DFT results

Task: estimate the DFT-r2SCAN result for rhombohedral Ga₂Al₂AsSb₃ (R3m, No. 160) (-2.25% uniaxial strain parallel to [0001]).
Answer: softest optical mode frequency at q = 0 (negative if unstable) 39.50 cm-1

Task: estimate the DFT-r2SCAN result for orthorhombic Pd₅NiGe₃ (Amm2, No. 38) ((001) plane strained biaxially by -0.8%).
Answer: length of lattice vector a 3.500 angstrom, length of lattice vector b 11.35 angstrom, c 6.555 angstrom, density ρ 10.31 g/cm^3, average nearest-neighbor distance 2.460 angstrom and shortest center-to-vertex distance in the Ni coordination polyhedron 2.384 angstrom